First-principles data

GGA-PBEsol run on Mn2Ta2O7 [C2/m], (010) surface, 8.9 Å film (remark: not the ground state) finished: electron affinity = 3.58 eV
HSE12s run on Ag2HgI4 [I-42m], (101) surface, 22.6 Å film finished: electron affinity = 4.14 eV
LDA run on CaSiN2 (110) surface [I-42d], 9.2 Å thin film finished: electron affinity = 1.52 eV
LDA run on BaIn2Te4 (101) surface [P4/nbm], 8.1 Å thin film finished: electron affinity = 4.19 eV
GGA-PBEsol run on ZnO (001) surface [Pbca], 8.4 Å thin film finished: electron affinity = 4.81 eV; vs measured: ZnO (P63mc): electron affinity = 4.4 eV (approximate value)
SG4 run on Pb2CdSnSe4 [R3m], (11-20) surface, 10.5 Å film finished: electron affinity = 3.97 eV
HSE run on CsAuTe2Se (100) surface [C2/c], 9.7 Å thin film finished: electron affinity = 3.83 eV
optB88-vdW run on SrSn2Se3, (010) film, thickness ≈ 11 Å, indices referred to the ordered cell finished: electron affinity = 3.66 eV